DFT results

AlMe2(OiPr) adsorbed on TiN(111), with a full layer of O in the places of the next N, molecular adsorption, coverage 1.08 nm⁻² by r2SCAN+rVV10 (remark: an idealized termination; a bond of the surface opens) -> closest bonding distance of adsorbate O to surface Ti 1.95 Å, closest bonding distance of adsorbate Al to surface O 1.87 Å, largest change in aluminum-oxygen bond length on adsorption 0.251 Å, largest change in carbon-oxygen bond length on adsorption 0.042 Å, largest change in aluminum-carbon bond length on adsorption 0.011 Å